Relaxed structures from a DFT study of the reaction O-H* + ZnMe2 → O-ZnMe* + CH4 (first ligand exchange) on α-cristobalite SiO2(101) with 4.9 single silanols per nm²

They can include metastable forms, forms that only their symmetry keeps from distorting, and reference structures, such as a clean host or a free molecule. Many lattices were held, and may come from another functional. Learned potentials proposed many of the starting structures, and made any amorphous part.

A slab (2 C, 22 H, 64 O, 32 Si and 1 Zn atoms), relaxed in r2SCAN+rVV10 with the first 40 atoms held:
121
Lattice="12.8567 0 0 -2.0524 12.6918 0 0 0 25" pbc="T T F"
H 7.08 2.814 6
H 3.353 5.987 6
H -0.375 9.16 6
H 8.755 12.333 6
H 1.73 0.184 6.474
H 10.859 3.357 6.474
H 7.132 6.53 6.474
H 3.405 9.703 6.474
O 5.86 1.102 7.332
O 2.133 4.275 7.332
O 11.262 7.448 7.332
O 7.535 10.621 7.332
Si 6.589 2.542 7.355
Si 2.862 5.715 7.355
Si -0.866 8.888 7.355
Si 8.264 12.061 7.355
Si 2.254 0.294 7.843
O 9.266 0.518 7.774
Si 11.383 3.467 7.843
O 5.539 3.691 7.774
Si 7.656 6.64 7.843
O 1.812 6.864 7.774
Si 3.929 9.813 7.843
O 10.942 10.037 7.774
O 0 2.816 7.898
O 9.129 5.989 7.898
O 5.402 9.162 7.898
O 1.675 12.335 7.898
Si 5.232 0.017 8.345
O 2.383 1.84 8.29
Si 1.505 3.19 8.345
O 11.512 5.013 8.29
Si 10.634 6.363 8.345
O 7.785 8.186 8.29
Si 6.907 9.536 8.345
O 4.058 11.358 8.29
O 7.806 2.577 8.414
O 4.078 5.75 8.414
O 0.351 8.923 8.414
O 9.48 12.096 8.414
Si 10.775 11.237 8.85
Si 9.108 1.72 8.854
O 10.409 2.676 8.866
Si 5.379 4.894 8.855
O 6.682 5.849 8.865
Si 1.65 8.066 8.854
O 2.954 9.021 8.867
O -0.773 12.187 8.868
O 5.235 0.626 9.844
O 1.531 3.827 9.826
O 10.667 7.01 9.82
O 6.947 10.183 9.819
O 10.521 10.655 10.334
O 8.929 1.152 10.357
O 5.196 4.338 10.362
O 1.456 7.499 10.356
O 0.113 2.124 11.238
O 9.221 5.318 11.209
O 5.47 8.509 11.2
Si 4.591 0.402 11.308
Si 0.868 3.558 11.267
Si 9.993 6.742 11.255
Si 6.268 9.919 11.25
O 1.711 11.699 11.309
O -0.17 4.751 11.602
O 8.958 7.933 11.593
O 5.25 11.126 11.584
O 3.614 1.638 11.66
Si 9.415 1.358 11.891
Si 5.678 4.555 11.895
Si 1.924 7.69 11.896
Si 11.037 10.822 11.858
O -0.354 10.165 11.994
O 10.886 0.746 12.137
O 7.148 3.939 12.139
O 3.407 7.098 12.128
O 9.521 2.92 12.284
O 5.795 6.121 12.283
O 2.023 9.249 12.317
O -1.667 12.379 12.261
O 5.772 0.386 12.416
Si 12.443 1.086 12.378
O 2.025 3.599 12.395
Si 8.698 4.305 12.371
O 11.151 6.759 12.385
Si 4.95 7.493 12.359
O 7.417 9.925 12.387
Si 1.152 10.612 12.373
Si -0.392 5.883 12.742
Si 8.73 9.05 12.747
Si 5.062 12.24 12.743
O 8.361 0.569 12.83
Si 3.363 2.778 12.788
O 0.886 6.872 12.831
O 10.006 10.042 12.833
O 4.63 3.782 12.852
O -0.17 1.764 13.84
O 8.932 5.026 13.816
O 5.16 8.237 13.8
O 1.261 11.308 13.835
H 0.73 1.696 14.191
O 3.007 2.132 14.232
H 9.837 4.976 14.16
O -0.754 5.171 14.163
H 6.058 8.19 14.163
O 8.375 8.317 14.157
H 4.906 10.504 14.151
O 4.88 11.473 14.178
H -0.355 4.311 14.343
H 8.696 7.415 14.277
H 1.451 10.745 14.598
H 3.7 1.658 14.711
H 5.837 1.712 14.802
H 2.859 9.528 15.444
C 5.678 1.283 15.798
Zn 3.268 12.07 15.808
H 6.627 1.41 16.333
H 4.953 1.906 16.333
C 2.815 10.239 16.28
H 1.841 10.129 16.77
H 3.558 9.884 17.004

A slab (2 C, 22 H, 64 O, 32 Si and 1 Zn atoms), relaxed in r2SCAN+rVV10 with the first 40 atoms held:
121
Lattice="12.8567 0 0 -2.0524 12.6918 0 0 0 25" pbc="T T F"
H 7.08 2.814 6
H 3.353 5.987 6
H -0.375 9.16 6
H 8.755 12.333 6
H 1.73 0.184 6.474
H 10.859 3.357 6.474
H 7.132 6.53 6.474
H 3.405 9.703 6.474
O 5.86 1.102 7.332
O 2.133 4.275 7.332
O 11.262 7.448 7.332
O 7.535 10.621 7.332
Si 6.589 2.542 7.355
Si 2.862 5.715 7.355
Si -0.866 8.888 7.355
Si 8.264 12.061 7.355
Si 2.254 0.294 7.843
O 9.266 0.518 7.774
Si 11.383 3.467 7.843
O 5.539 3.691 7.774
Si 7.656 6.64 7.843
O 1.812 6.864 7.774
Si 3.929 9.813 7.843
O 10.942 10.037 7.774
O 0 2.816 7.898
O 9.129 5.989 7.898
O 5.402 9.162 7.898
O 1.675 12.335 7.898
Si 5.232 0.017 8.345
O 2.383 1.84 8.29
Si 1.505 3.19 8.345
O 11.512 5.013 8.29
Si 10.634 6.363 8.345
O 7.785 8.186 8.29
Si 6.907 9.536 8.345
O 4.058 11.358 8.29
O 7.806 2.577 8.414
O 4.078 5.75 8.414
O 0.351 8.923 8.414
O 9.48 12.096 8.414
Si 9.107 1.719 8.853
O 10.409 2.675 8.867
Si 5.379 4.895 8.852
O 6.682 5.849 8.865
Si 1.65 8.064 8.854
O 2.953 9.02 8.865
Si 10.779 11.236 8.855
O -0.776 12.194 8.866
O 5.225 0.64 9.842
O 1.523 3.827 9.826
O 10.658 7.01 9.821
O 6.946 10.188 9.816
O 1.458 7.469 10.343
O 10.565 10.658 10.347
O 8.914 1.148 10.355
O 5.199 4.336 10.358
O 0.07 2.15 11.239
O 9.212 5.333 11.227
O 5.45 8.529 11.195
Si 6.253 9.934 11.242
Si 4.553 0.412 11.293
Si 0.842 3.575 11.261
Si 9.983 6.759 11.259
O 1.702 11.704 11.3
O -0.184 4.779 11.59
O 8.951 7.955 11.591
O 5.235 11.149 11.558
O 3.585 1.655 11.66
Si 9.392 1.355 11.89
Si 5.678 4.574 11.887
Si 1.924 7.7 11.879
Si 11.061 10.842 11.882
O 10.86 0.741 12.138
O 3.402 7.089 12.13
O -0.338 10.203 12.091
O 7.14 3.948 12.153
O 2.043 9.261 12.238
O 9.502 2.918 12.277
O 5.801 6.141 12.261
O -1.677 12.41 12.264
O 5.734 0.421 12.42
Si 12.413 1.102 12.375
O 1.997 3.608 12.393
Si 8.693 4.31 12.38
O 11.14 6.782 12.39
Si 4.939 7.504 12.352
O 7.397 9.945 12.385
Si 1.192 10.633 12.437
Si -0.397 5.909 12.736
Si 8.721 9.079 12.739
Si 5.022 12.252 12.718
O 8.331 0.566 12.832
Si 3.35 2.811 12.774
O 4.617 3.813 12.843
O 0.881 6.894 12.824
O 9.99 10.073 12.83
O -0.218 1.79 13.838
O 8.933 5.008 13.834
O 5.165 8.238 13.797
O 1.382 11.216 13.895
H 6.074 8.207 14.133
O 4.719 11.488 14.138
H 0.668 1.694 14.214
O 3.029 2.188 14.241
H 9.846 4.976 14.16
O -0.753 5.186 14.154
O 8.354 8.351 14.151
H 4.857 10.528 14.156
H -0.36 4.32 14.318
H 8.713 7.467 14.298
H 3.754 1.962 14.836
Zn 2.502 12.205 14.897
H 2.685 9.542 15.503
H 5.775 1.602 15.637
C 5.211 0.811 16.143
H 3.803 8.544 16.448
C 3.245 9.479 16.438
H 3.946 10.312 16.523
H 5.912 0.316 16.819
H 4.435 1.272 16.761
H 2.551 9.507 17.277

A slab (2 C, 22 H, 64 O, 32 Si and 1 Zn atoms), relaxed in r2SCAN+rVV10 with the first 40 atoms held:
121
Lattice="12.8567 0 0 -2.0524 12.6918 0 0 0 25" pbc="T T F"
H 7.08 2.814 6
H 3.353 5.987 6
H -0.375 9.16 6
H 8.755 12.333 6
H 1.73 0.184 6.474
H 10.859 3.357 6.474
H 7.132 6.53 6.474
H 3.405 9.703 6.474
O 5.86 1.102 7.332
O 2.133 4.275 7.332
O 11.262 7.448 7.332
O 7.535 10.621 7.332
Si 6.589 2.542 7.355
Si 2.862 5.715 7.355
Si -0.866 8.888 7.355
Si 8.264 12.061 7.355
Si 2.254 0.295 7.843
O 9.267 0.518 7.774
Si 11.383 3.467 7.843
O 5.539 3.691 7.774
Si 7.656 6.64 7.843
O 1.812 6.864 7.774
Si 3.929 9.813 7.843
O 10.941 10.037 7.774
O 0 2.816 7.898
O 9.129 5.989 7.898
O 5.402 9.162 7.898
O 1.675 12.335 7.898
Si 5.232 0.017 8.345
O 2.383 1.84 8.29
Si 1.505 3.19 8.345
O 11.512 5.013 8.29
Si 10.634 6.363 8.345
O 7.785 8.186 8.29
Si 6.907 9.536 8.345
O 4.058 11.358 8.29
O 7.806 2.577 8.414
O 4.078 5.75 8.414
O 0.351 8.923 8.414
O 9.481 12.096 8.414
Si 10.775 11.237 8.85
Si 9.108 1.72 8.853
O 10.409 2.677 8.865
Si 5.38 4.894 8.854
O 6.682 5.849 8.865
Si 1.65 8.066 8.854
O 2.954 9.021 8.867
O -0.773 12.187 8.868
O 5.233 0.628 9.843
O 1.531 3.829 9.824
O 10.668 7.009 9.82
O 6.944 10.183 9.819
O 10.523 10.656 10.334
O 8.93 1.152 10.357
O 5.198 4.338 10.362
O 1.455 7.498 10.355
O 0.115 2.124 11.234
O 9.221 5.319 11.211
O 5.471 8.509 11.202
Si 4.59 0.403 11.307
Si 0.869 3.559 11.265
Si 9.995 6.743 11.255
Si 6.269 9.919 11.253
O 1.713 11.699 11.308
O -0.171 4.751 11.6
O 8.961 7.935 11.591
O 5.252 11.124 11.592
O 3.611 1.637 11.661
Si 9.417 1.359 11.89
Si 5.679 4.555 11.896
Si 1.924 7.688 11.894
Si 11.039 10.824 11.858
O -0.352 10.167 11.996
O 10.888 0.748 12.134
O 7.149 3.939 12.141
O 3.407 7.095 12.123
O 9.524 2.922 12.281
O 5.795 6.121 12.283
O 2.023 9.247 12.315
O -1.665 12.381 12.262
O 5.775 0.391 12.411
Si 12.445 1.088 12.376
O 2.025 3.601 12.393
Si 8.699 4.306 12.372
O 11.153 6.76 12.385
Si 4.948 7.492 12.36
O 7.42 9.924 12.388
Si 1.156 10.611 12.373
Si -0.392 5.882 12.742
Si 8.734 9.05 12.747
Si 5.063 12.245 12.745
O 8.364 0.571 12.831
Si 3.361 2.779 12.787
O 0.887 6.87 12.831
O 10.008 10.043 12.834
O 4.63 3.781 12.85
O -0.169 1.77 13.836
O 8.933 5.024 13.819
O 5.151 8.235 13.803
O 1.27 11.311 13.832
H 0.731 1.704 14.188
O 3.004 2.137 14.233
H 9.838 4.972 14.164
O -0.754 5.169 14.161
H 6.047 8.188 14.171
O 8.383 8.315 14.157
H 4.895 10.521 14.168
O 4.875 11.49 14.186
H -0.358 4.308 14.341
H 8.699 7.41 14.274
H 1.453 10.758 14.603
H 3.703 1.679 14.72
H 5.848 1.761 14.737
H 2.941 9.595 15.55
C 5.712 1.356 15.746
Zn 3.266 12.151 15.814
H 6.68 1.474 16.248
H 5.017 2.007 16.288
C 2.765 10.345 16.332
H 1.724 10.25 16.665
H 3.376 10.036 17.187

A slab (2 C, 22 H, 64 O, 32 Si and 1 Zn atoms), relaxed in r2SCAN+rVV10 with the first 40 atoms held:
121
Lattice="12.8567 0 0 -2.0524 12.6918 0 0 0 25" pbc="T T F"
H 7.08 2.814 6
H 3.353 5.987 6
H -0.375 9.16 6
H 8.755 12.333 6
H 1.73 0.184 6.474
H 10.859 3.357 6.474
H 7.132 6.53 6.474
H 3.405 9.703 6.474
O 5.86 1.102 7.332
O 2.133 4.275 7.332
O 11.262 7.448 7.332
O 7.535 10.621 7.332
Si 6.589 2.542 7.355
Si 2.862 5.715 7.355
Si -0.866 8.888 7.355
Si 8.264 12.061 7.355
Si 2.254 0.295 7.843
O 9.267 0.518 7.774
Si 11.383 3.467 7.843
O 5.539 3.691 7.774
Si 7.656 6.64 7.843
O 1.812 6.864 7.774
Si 3.929 9.813 7.843
O 10.941 10.037 7.774
O 0 2.816 7.898
O 9.129 5.989 7.898
O 5.402 9.162 7.898
O 1.675 12.335 7.898
Si 5.232 0.017 8.345
O 2.383 1.84 8.29
Si 1.505 3.19 8.345
O 11.512 5.013 8.29
Si 10.634 6.363 8.345
O 7.785 8.186 8.29
Si 6.907 9.536 8.345
O 4.058 11.358 8.29
O 7.806 2.577 8.414
O 4.078 5.75 8.414
O 0.351 8.923 8.414
O 9.481 12.096 8.414
Si 9.108 1.722 8.85
O 10.409 2.678 8.864
Si 5.378 4.891 8.852
O 6.679 5.849 8.865
Si 1.652 8.065 8.854
O 2.953 9.023 8.866
Si 10.777 11.238 8.851
O -0.773 12.189 8.866
O 5.255 0.64 9.833
O 1.529 3.837 9.822
O 10.671 7.017 9.816
O 6.896 10.167 9.834
O 5.192 4.296 10.343
O 10.539 10.666 10.342
O 8.937 1.152 10.35
O 1.476 7.483 10.353
O 0.097 2.164 11.241
O 9.16 5.38 11.202
Si 9.971 6.782 11.243
Si 4.58 0.428 11.28
Si 0.86 3.594 11.266
O 5.419 8.578 11.322
Si 6.238 9.978 11.294
O 1.698 11.729 11.279
O 3.583 1.664 11.581
O -0.169 4.795 11.593
O 8.963 8.003 11.554
O 5.263 11.217 11.634
Si 9.419 1.406 11.877
Si 5.665 4.535 11.874
Si 1.918 7.706 11.896
Si 11.043 10.858 11.869
O -0.347 10.213 12.037
O 10.879 0.779 12.15
O 7.137 3.931 12.141
O 9.546 2.979 12.219
O 5.778 6.112 12.196
O 3.383 7.098 12.195
O 2.03 9.277 12.259
O -1.67 12.42 12.256
O 5.729 0.447 12.417
Si 12.435 1.124 12.381
O 2.019 3.632 12.397
Si 8.682 4.335 12.353
O 11.116 6.778 12.386
Si 4.935 7.471 12.405
O 7.418 9.977 12.404
Si 1.175 10.644 12.364
Si 3.345 2.769 12.742
Si -0.414 5.919 12.738
Si 8.731 9.092 12.732
O 8.349 0.67 12.834
O 4.611 3.773 12.838
O 0.849 6.926 12.829
O 10.006 10.082 12.842
Si 5.038 12.346 12.783
O -0.173 1.801 13.843
O 8.919 5.032 13.809
O 1.351 11.338 13.823
O 5.197 8.039 13.918
H 9.826 4.981 14.15
O 8.373 8.322 14.123
H 0.738 1.76 14.17
O 2.998 2.032 14.153
O -0.77 5.196 14.154
H 6.132 8.137 14.165
O 4.795 11.695 14.246
H 3.442 1.195 14.338
H -0.37 4.337 14.331
H 8.731 7.434 14.252
H 1.655 10.769 14.542
H 2.042 8.738 14.764
H 5.556 11.413 14.769
H 6.816 10.005 15.539
C 2.427 8.919 15.771
Zn 4.303 9.377 15.818
H 2.277 7.984 16.322
H 1.79 9.66 16.271
C 6.096 9.889 16.36
H 6.095 10.82 16.939
H 6.527 9.123 17.014

A slab (2 C, 22 H, 64 O, 32 Si and 1 Zn atoms), relaxed in r2SCAN+rVV10 with the first 40 atoms held:
121
Lattice="12.8567 0 0 -2.0524 12.6918 0 0 0 25" pbc="T T F"
H 7.08 2.814 6
H 3.353 5.987 6
H -0.375 9.16 6
H 8.755 12.333 6
H 1.73 0.184 6.474
H 10.859 3.357 6.474
H 7.132 6.53 6.474
H 3.405 9.703 6.474
O 5.86 1.102 7.332
O 2.133 4.275 7.332
O 11.262 7.448 7.332
O 7.535 10.621 7.332
Si 6.589 2.542 7.355
Si 2.862 5.715 7.355
Si -0.866 8.888 7.355
Si 8.264 12.061 7.355
Si 2.254 0.295 7.843
O 9.267 0.518 7.774
Si 11.383 3.467 7.843
O 5.539 3.691 7.774
Si 7.656 6.64 7.843
O 1.812 6.864 7.774
Si 3.929 9.813 7.843
O 10.941 10.037 7.774
O 0 2.816 7.898
O 9.129 5.989 7.898
O 5.402 9.162 7.898
O 1.675 12.335 7.898
Si 5.232 0.017 8.345
O 2.383 1.84 8.29
Si 1.505 3.19 8.345
O 11.512 5.013 8.29
Si 10.634 6.363 8.345
O 7.785 8.186 8.29
Si 6.907 9.536 8.345
O 4.058 11.358 8.29
O 7.806 2.577 8.414
O 4.078 5.75 8.414
O 0.351 8.923 8.414
O 9.481 12.096 8.414
Si 1.646 8.064 8.85
Si 9.106 1.721 8.854
O 10.409 2.676 8.865
Si 5.377 4.893 8.854
O 6.681 5.848 8.866
O 2.954 9.014 8.867
Si 10.783 11.239 8.853
O -0.773 12.196 8.865
O 5.26 0.654 9.825
O 1.539 3.837 9.82
O 10.671 7.011 9.819
O 6.91 10.144 9.844
O 1.397 7.483 10.335
O 8.921 1.165 10.361
O 5.183 4.325 10.355
O 10.604 10.67 10.356
O 0.094 2.148 11.211
O 9.2 5.335 11.201
O 1.79 11.644 11.237
Si 4.598 0.386 11.267
Si 0.868 3.571 11.256
Si 9.997 6.746 11.252
O 5.44 8.525 11.31
Si 6.266 9.92 11.308
O 3.559 1.579 11.602
O -0.166 4.763 11.594
O 8.978 7.951 11.591
O 5.288 11.154 11.657
Si 9.406 1.38 11.893
Si 5.653 4.515 11.894
Si 1.911 7.652 11.859
Si 11.092 10.878 11.889
O 3.376 6.995 12.001
O 10.877 0.763 12.13
O 7.136 3.921 12.122
O -0.293 10.265 12.131
O 9.524 2.946 12.281
O 5.753 6.074 12.315
O 2.064 9.209 12.262
O -1.657 12.441 12.28
O 5.755 0.426 12.395
Si 12.426 1.132 12.368
O 2.027 3.587 12.386
Si 8.677 4.317 12.358
O 11.147 6.752 12.387
Si 4.885 7.438 12.376
O 7.449 9.908 12.415
Si 1.263 10.607 12.376
Si 3.339 2.71 12.744
Si -0.396 5.879 12.748
Si 8.791 9.071 12.744
O 8.36 0.605 12.85
O 4.617 3.698 12.832
O 0.878 6.873 12.834
O 10.038 10.091 12.83
Si 5.039 12.295 12.786
O -0.203 1.85 13.816
O 8.881 5.058 13.801
O 5.004 8.136 13.836
O 1.502 11.287 13.838
H 0.692 1.777 14.178
O 2.983 1.997 14.164
H 9.776 5.014 14.168
O -0.751 5.147 14.158
H 8.622 7.343 14.162
O 8.611 8.313 14.185
H 2.399 11.212 14.195
O 4.687 11.647 14.23
H 3.376 1.134 14.34
H -0.423 4.247 14.285
H 5.177 7.579 14.606
H 5.384 11.177 14.708
H 7.553 11.27 14.787
H 6.706 6.393 15.523
Zn 7.028 8.948 15.817
C 7.387 10.852 15.786
C 6.53 7.134 16.314
H 8.33 10.986 16.33
H 6.655 11.479 16.306
H 5.49 7.033 16.649
H 7.142 6.816 17.165

A slab (2 C, 22 H, 64 O, 32 Si and 1 Zn atoms), relaxed in r2SCAN+rVV10 with the first 40 atoms held:
121
Lattice="12.8567 0 0 -2.0524 12.6918 0 0 0 25" pbc="T T F"
H 7.08 2.814 6
H 3.353 5.987 6
H -0.375 9.16 6
H 8.755 12.333 6
H 1.73 0.184 6.474
H 10.859 3.357 6.474
H 7.132 6.53 6.474
H 3.405 9.703 6.474
O 5.86 1.102 7.332
O 2.133 4.275 7.332
O 11.262 7.448 7.332
O 7.535 10.621 7.332
Si 6.589 2.542 7.355
Si 2.862 5.715 7.355
Si -0.866 8.888 7.355
Si 8.264 12.061 7.355
Si 2.254 0.294 7.843
O 9.266 0.518 7.774
Si 11.383 3.467 7.843
O 5.539 3.691 7.774
Si 7.656 6.64 7.843
O 1.812 6.864 7.774
Si 3.929 9.813 7.843
O 10.942 10.037 7.774
O 0 2.816 7.898
O 9.129 5.989 7.898
O 5.402 9.162 7.898
O 1.675 12.335 7.898
Si 5.232 0.017 8.345
O 2.383 1.84 8.29
Si 1.505 3.19 8.345
O 11.512 5.013 8.29
Si 10.634 6.363 8.345
O 7.785 8.186 8.29
Si 6.907 9.536 8.345
O 4.058 11.358 8.29
O 7.806 2.577 8.414
O 4.078 5.75 8.414
O 0.351 8.923 8.414
O 9.48 12.096 8.414
Si 9.108 1.72 8.854
O 10.409 2.676 8.866
Si 5.38 4.894 8.855
O 6.682 5.849 8.865
Si 1.65 8.066 8.854
O 2.954 9.021 8.867
Si 10.775 11.237 8.85
O -0.774 12.188 8.868
O 5.234 0.627 9.843
O 1.532 3.827 9.826
O 10.668 7.011 9.82
O 6.946 10.184 9.819
O 10.525 10.655 10.335
O 8.93 1.151 10.356
O 5.197 4.339 10.362
O 1.456 7.5 10.356
O 0.111 2.128 11.239
O 9.221 5.322 11.212
O 5.471 8.51 11.201
Si 4.59 0.403 11.308
Si 0.869 3.561 11.268
Si 9.994 6.745 11.255
Si 6.269 9.92 11.251
O 1.711 11.701 11.309
O -0.167 4.756 11.602
O 8.961 7.938 11.592
O 5.251 11.127 11.587
O 3.614 1.639 11.66
Si 9.417 1.36 11.889
Si 5.68 4.556 11.895
Si 1.926 7.691 11.895
Si 11.04 10.825 11.859
O -0.351 10.168 12
O 10.887 0.746 12.135
O 7.149 3.94 12.14
O 3.408 7.097 12.124
O 9.524 2.923 12.279
O 5.797 6.123 12.282
O 2.026 9.25 12.315
O -1.664 12.383 12.259
O 5.774 0.389 12.414
Si 12.443 1.088 12.378
O 2.025 3.599 12.397
Si 8.7 4.306 12.372
O 11.153 6.763 12.385
Si 4.95 7.494 12.359
O 7.419 9.927 12.387
Si 1.156 10.613 12.375
Si -0.391 5.887 12.743
Si 8.733 9.053 12.747
Si 5.064 12.245 12.743
O 8.362 0.574 12.831
Si 3.364 2.78 12.788
O 0.888 6.875 12.832
O 10.007 10.047 12.834
O 4.63 3.785 12.85
O -0.173 1.763 13.841
O 8.934 5.023 13.819
O 5.153 8.236 13.802
O 1.273 11.312 13.834
H 0.726 1.695 14.194
O 3.014 2.136 14.235
H 9.839 4.971 14.164
O -0.756 5.178 14.163
H 6.049 8.191 14.17
O 8.379 8.321 14.157
H 4.897 10.514 14.158
O 4.885 11.483 14.182
H 8.702 7.419 14.28
H -0.345 4.328 14.357
H 1.463 10.761 14.605
H 3.714 1.672 14.715
H 5.865 1.749 14.756
H 2.997 9.575 15.535
C 5.735 1.338 15.764
Zn 3.308 12.128 15.819
H 6.7 1.47 16.268
H 5.028 1.974 16.308
C 2.789 10.321 16.313
H 1.734 10.226 16.601
H 3.359 10.006 17.194

A slab (1 C, 18 H, 64 O, 32 Si and 1 Zn atoms), relaxed in r2SCAN+rVV10 with the first 40 atoms held:
116
Lattice="12.8567 0 0 -2.0524 12.6918 0 0 0 25" pbc="T T F"
H 7.08 2.814 6
H 3.353 5.987 6
H -0.375 9.16 6
H 8.755 12.333 6
H 1.73 0.184 6.474
H 10.859 3.357 6.474
H 7.132 6.53 6.474
H 3.405 9.703 6.474
O 5.86 1.102 7.332
O 2.133 4.275 7.332
O 11.262 7.448 7.332
O 7.535 10.621 7.332
Si 6.589 2.542 7.355
Si 2.862 5.715 7.355
Si -0.866 8.888 7.355
Si 8.264 12.061 7.355
Si 2.254 0.295 7.843
O 9.267 0.518 7.774
Si 11.383 3.467 7.843
O 5.539 3.691 7.774
Si 7.656 6.64 7.843
O 1.812 6.864 7.774
Si 3.929 9.813 7.843
O 10.941 10.037 7.774
O 0 2.816 7.898
O 9.129 5.989 7.898
O 5.402 9.162 7.898
O 1.675 12.335 7.898
Si 5.232 0.017 8.345
O 2.383 1.84 8.29
Si 1.505 3.19 8.345
O 11.512 5.013 8.29
Si 10.634 6.363 8.345
O 7.785 8.186 8.29
Si 6.907 9.536 8.345
O 4.058 11.358 8.29
O 7.806 2.577 8.414
O 4.078 5.75 8.414
O 0.351 8.923 8.414
O 9.481 12.096 8.414
Si 9.107 1.721 8.85
O 10.408 2.677 8.866
Si 5.378 4.891 8.854
O 6.68 5.848 8.866
Si 1.651 8.067 8.857
O 2.956 9.019 8.865
Si 10.78 11.238 8.853
O -0.774 12.193 8.865
O 5.266 0.654 9.822
O 1.528 3.829 9.826
O 10.653 7.005 9.823
O 6.91 10.168 9.832
O 5.184 4.305 10.349
O 10.567 10.668 10.349
O 8.92 1.149 10.351
O 1.452 7.517 10.364
Si 4.559 0.402 11.246
O 0.054 2.171 11.232
O 9.157 5.36 11.223
O 1.721 11.681 11.212
Si 0.849 3.584 11.265
Si 9.962 6.767 11.256
O 5.447 8.527 11.277
Si 6.239 9.939 11.279
O 3.544 1.623 11.544
O -0.163 4.8 11.591
O 8.953 7.985 11.581
O 5.234 11.161 11.614
Si 9.39 1.381 11.884
Si 5.636 4.515 11.891
Si 1.905 7.728 11.908
Si 11.054 10.872 11.883
O -0.336 10.255 12.104
O 10.852 0.764 12.158
O 7.114 3.921 12.154
O 3.372 7.106 12.16
O 9.504 2.948 12.251
O 5.74 6.084 12.255
O 2.022 9.284 12.322
O -1.686 12.44 12.263
O 5.712 0.441 12.386
Si 12.405 1.133 12.379
O 1.999 3.587 12.405
Si 8.659 4.32 12.371
O 11.113 6.77 12.393
Si 4.922 7.468 12.399
O 7.403 9.965 12.406
Si 1.198 10.688 12.404
Si 3.322 2.707 12.729
Si -0.412 5.916 12.741
Si 8.728 9.096 12.742
Si 4.999 12.31 12.731
O 8.324 0.607 12.829
O 4.585 3.715 12.83
O 0.845 6.928 12.84
O 9.997 10.094 12.835
O -0.21 1.823 13.837
O 8.9 5.013 13.829
O 1.454 11.418 13.807
O 5.151 8.109 13.877
H 3.26 0.973 14.135
O 3.005 1.909 14.115
H 0.701 1.777 14.166
H 9.811 4.971 14.157
O -0.762 5.181 14.153
H 6.066 8.111 14.192
O 8.384 8.359 14.154
O 4.679 11.627 14.191
H -0.391 4.302 14.3
H 8.744 7.474 14.294
H 5.346 11.043 14.567
Zn 2.579 10.743 15.074
H 3.971 9.076 16.269
C 3.368 9.926 16.599
H 4.014 10.638 17.118
H 2.618 9.563 17.304

A slab (1 C, 18 H, 64 O, 32 Si and 1 Zn atoms), relaxed in r2SCAN+rVV10 with the first 40 atoms held:
116
Lattice="12.8567 0 0 -2.0524 12.6918 0 0 0 25" pbc="T T F"
H 7.08 2.814 6
H 3.353 5.987 6
H -0.375 9.16 6
H 8.755 12.333 6
H 1.73 0.184 6.474
H 10.859 3.357 6.474
H 7.132 6.53 6.474
H 3.405 9.703 6.474
O 5.86 1.102 7.332
O 2.133 4.275 7.332
O 11.262 7.448 7.332
O 7.535 10.621 7.332
Si 6.589 2.542 7.355
Si 2.862 5.715 7.355
Si -0.866 8.888 7.355
Si 8.264 12.061 7.355
Si 2.254 0.295 7.843
O 9.267 0.518 7.774
Si 11.383 3.467 7.843
O 5.539 3.691 7.774
Si 7.656 6.64 7.843
O 1.812 6.864 7.774
Si 3.929 9.813 7.843
O 10.941 10.037 7.774
O 0 2.816 7.898
O 9.129 5.989 7.898
O 5.402 9.162 7.898
O 1.675 12.335 7.898
Si 5.232 0.017 8.345
O 2.383 1.84 8.29
Si 1.505 3.19 8.345
O 11.512 5.013 8.29
Si 10.634 6.363 8.345
O 7.785 8.186 8.29
Si 6.907 9.536 8.345
O 4.058 11.358 8.29
O 7.806 2.577 8.414
O 4.078 5.75 8.414
O 0.351 8.923 8.414
O 9.481 12.096 8.414
Si 9.107 1.721 8.85
O 10.408 2.677 8.866
Si 5.377 4.891 8.854
O 6.68 5.848 8.866
Si 1.65 8.067 8.856
O 2.956 9.018 8.865
Si 10.781 11.238 8.854
O -0.775 12.194 8.865
O 5.266 0.658 9.82
O 1.529 3.83 9.826
O 10.653 7.006 9.823
O 6.91 10.167 9.832
O 5.184 4.306 10.349
O 8.922 1.15 10.351
O 1.448 7.512 10.361
O 10.577 10.668 10.352
Si 4.558 0.403 11.242
O 0.056 2.173 11.232
O 9.155 5.364 11.223
O 1.725 11.68 11.203
Si 0.851 3.586 11.265
Si 9.963 6.769 11.256
O 5.449 8.527 11.28
Si 6.242 9.939 11.28
O 3.542 1.621 11.543
O -0.162 4.801 11.592
O 8.955 7.989 11.582
O 5.238 11.163 11.614
Si 9.395 1.386 11.882
Si 5.637 4.515 11.892
Si 1.906 7.724 11.903
Si 11.062 10.875 11.887
O 3.373 7.099 12.149
O -0.327 10.263 12.12
O 10.855 0.767 12.157
O 9.508 2.953 12.248
O 7.116 3.92 12.153
O 5.743 6.083 12.259
O 2.03 9.281 12.31
O -1.684 12.443 12.265
O 5.716 0.446 12.379
Si 12.407 1.136 12.379
O 2.002 3.588 12.405
Si 8.659 4.322 12.371
O 11.114 6.771 12.392
Si 4.92 7.466 12.398
O 7.407 9.97 12.407
Si 1.213 10.689 12.403
Si 3.323 2.706 12.729
Si -0.411 5.917 12.742
Si 8.732 9.099 12.744
Si 5.004 12.319 12.722
O 8.329 0.613 12.827
O 4.588 3.712 12.83
O 0.846 6.929 12.839
O 10.001 10.096 12.836
O -0.21 1.828 13.838
O 8.899 5.014 13.829
O 1.502 11.417 13.8
O 5.134 8.109 13.877
H 3.269 0.975 14.141
O 3.005 1.909 14.115
H 0.7 1.779 14.168
H 9.809 4.973 14.158
O -0.762 5.183 14.154
H 6.044 8.108 14.205
O 8.387 8.364 14.156
O 4.689 11.641 14.188
H -0.393 4.303 14.3
H 8.745 7.478 14.296
H 5.377 11.093 14.581
Zn 2.679 10.73 15.025
H 4.441 9.611 16.417
C 3.388 9.86 16.567
H 2.85 8.93 16.762
H 3.302 10.497 17.45
